Task: estimate the HSE03 result for SnSi3 (11-20) in P3m1, trigonal (4.1 Å film, hydrogen-capped).
Answer: IP 5.84 eV

Task: estimate the LAK result for a two-dimensional crystal of MoAsF in R3m, rhombohedral (1 layer) (remark: doubtful).
Answer: IP 5.92 eV